{"formula": "transfer of one nitrogen atom from N2O* to the surface, leaving NO*, on Ir(111) initially covered with 1.9 Cp rings/nm²", "case": "slab area 1.61 × 10⁻¹⁴ cm² per cell", "xc": "rev-vdW-DF2", "remark": "the layer has a lower arrangement that the search missed; the barrier may be too high, as the path starts above the reactants' lowest state; counts from the reactant's rearranged layer; the top may be too high, as its layer is in a higher form than the reactant's", "N-N distance in the transition state (breaking bond) [Å]": 1.74, "magnitude of the transition state's imaginary frequency (rigid slab) [cm-1]": 47, "net Bader charge on the adsorbate in the transition state [e]": -0.75, "zero-point correction to the forward barrier [eV]": -0.03}